Computed values

Sc<sub>5</sub>IrAu<sub>4</sub> [P4/mmm, #123]
functional: r²SCAN
mean Bader basin volume (Sc): 10.7 Å³
mean Bader basin volume (Ir): 26.1 Å³
mean Bader basin volume (Au): 27.1 Å³

Gd<sub>2</sub>MoO<sub>6</sub> [C2/c, #15]
functional: r²SCAN
shear modulus: 54.5 GPa
Young's modulus: 142 GPa
Poisson ratio: 0.30
density: 7.06 g/cm³
hydrostatic bulk modulus: 117 GPa
universal anisotropy index: 0.39

Sc<sub>5</sub>Ga<sub>5</sub>Al<sub>2</sub> [C2/m, #12]
functional: r²SCAN
elastic constant (C44): 75.8 GPa
elastic constant (C55): 36.8 GPa
elastic constant (C66): 81.2 GPa
elastic constant (C15): 0.2 GPa
elastic constant (C25): -11.6 GPa
elastic constant (C35): 24.7 GPa

BaMnNiP<sub>2</sub> [I-4m2, #119]
functional: r²SCAN
elastic constant (C11): 135 GPa
elastic constant (C12): 21.9 GPa
elastic constant (C13): 49.4 GPa
elastic constant (C33): 101 GPa
elastic constant (C44): 39.8 GPa
elastic constant (C66): 39.4 GPa

K<sub>3</sub>Nb<sub>2</sub>AsSe<sub>11</sub> [Cc, #9]
functional: r²SCAN+rVV10
energy above hull: 0.0 meV/atom
cohesive energy: 3.74 eV/atom
density: 4.41 g/cm³

Sr<sub>2</sub>NiZn [R3m, #160]
functional: r²SCAN+rVV10
shear modulus: 10.6 GPa
Young's modulus: 27.9 GPa
Poisson ratio: 0.32
density: 4.04 g/cm³
hydrostatic bulk modulus: 24.9 GPa
universal anisotropy index: 1.8

Cu<sub>2</sub>Au<sub>3</sub>Ge [P4/mmm, #123]
functional: r²SCAN
electrons per atom (filled shells, Ge 4p): 2.6
band centre from the Fermi level (filled shells, Ge 4p): -4.07 eV

Ta3Al2C [P4132]
functional: r²SCAN
formation energy: -0.5 eV/atom

CaPdAlGe<sub>2</sub> [I-4m2, #119]
functional: r²SCAN
mean interband ε2 from 800 to 2500 nm: 13

Y<sub>2</sub>Cu<sub>2</sub>Ga [C2/c, #15]
functional: r²SCAN
resistivity times mean free path along worst axis: 30.6 ×10⁻¹⁶ Ω m²

CaPdGa4 [Pmma]
functional: r²SCAN
width of hyperbolic range: 0.00 eV
mean interband ε2 from 800 to 2500 nm: 38

AgBiO<sub>2</sub> [P2<sub>1</sub>/m, #11]
functional: r²SCAN+rVV10
mean Bader basin volume (Ag): 20.6 Å³
mean Bader basin volume (Bi): 19.6 Å³
mean Bader basin volume (O): 13.4 Å³

LaPdCu [C2/m]
functional: r²SCAN
plasma frequency: 3.53 eV
rms Fermi velocity: 4.05 ×10⁵ m/s
resistivity times mean free path: 17.8 ×10⁻¹⁶ Ω m²
lowest plasma frequency: 3.23 eV
highest plasma frequency: 3.91 eV
resistivity times mean free path along best axis: 14.6 ×10⁻¹⁶ Ω m²

Y2Zr2S7 [Imm2]
functional: r²SCAN
field gradient Vzz (Y): 9.37 ×10²¹ V/m²
field gradient's asymmetry (Y): 0.72

K<sub>2</sub>Cu<sub>2</sub>HfSe<sub>4</sub> [C2/m, #12]
functional: r²SCAN
electrons per atom (filled shells, K 3p): 6.0
band centre from the valence band top (filled shells, K 3p): -14.97 eV
electrons per atom (filled shells, Cu 3d): 9.8
band centre from the valence band top (filled shells, Cu 3d): -2.39 eV
electrons per atom (filled shells, Hf 5d): 2.7
electrons per atom (filled shells, Se 4p): 4.9

Ni<sub>3</sub>PtO [Pm-3m, #221]
functional: r²SCAN
plasma frequency: 3.94 eV
rms Fermi velocity: 3.32 ×10⁵ m/s
resistivity times mean free path: 11.4 ×10⁻¹⁶ Ω m²
spin polarisation of current: -24 %

(C2H5N4)(NO3) [Cc]
functional: r²SCAN+rVV10
elastic constant (C44): 12.5 GPa
elastic constant (C55): 9.1 GPa
elastic constant (C66): 10.8 GPa
elastic constant (C15): -6.9 GPa
elastic constant (C25): -1.3 GPa
elastic constant (C35): -2.3 GPa

LaAgPF [P4/nmm, #129]
functional: r²SCAN
energy above hull: 8 meV/atom
cohesive energy: 4.88 eV/atom
density: 6.74 g/cm³

C<sub>4</sub>H<sub>3</sub>BrN<sub>2</sub>O [P2<sub>1</sub>/c, #14]
functional: r²SCAN+rVV10 shifted to the HSE06 gap
onset of direct absorption at 1 per μm: 3.43 eV
theoretical onset above band gap: 0.05 eV
onset of direct absorption at 10 per μm: 3.51 eV
direct absorption at 589 nm: 0.00 per μm
efficiency of an ideal solar cell 0.5 μm thick by direct absorption: 1.6 %

In<sub>3</sub>SeCl<sub>7</sub> [P3m1, #156]
functional: r²SCAN+rVV10
nearest neighbours (In–Cl): 2.54 Å
nearest neighbours (In–Se): 2.61 Å

ferrous sulfide [Cmme, #67]
functional: r²SCAN+rVV10
elastic constant (C44): 15.0 GPa
elastic constant (C55): 13.2 GPa
elastic constant (C66): 22.6 GPa

Ba<sub>3</sub>CuTi<sub>2</sub>O<sub>8</sub> [C2/m, #12]
functional: r²SCAN
theoretical band gap: 1.3 eV

Ti<sub>3</sub>Ru<sub>2</sub>Zn [P4/mmm, #123]
functional: r²SCAN
colour CIELAB (L*): 79
colour CIELAB (a*): 2
colour CIELAB (b*): 2
colour CIELAB (C*): 3

Zr<sub>3</sub>FeGe<sub>3</sub> [C2/m, #12]
functional: r²SCAN
states at the Fermi level per eV per atom of its element (Zr 4d): 0.54
states at the Fermi level per eV per atom of its element (Fe 3d): 0.71
states at the Fermi level per eV per atom of its element (Ge 4s): 0.006
states at the Fermi level per eV per atom of its element (Ge 4p): 0.084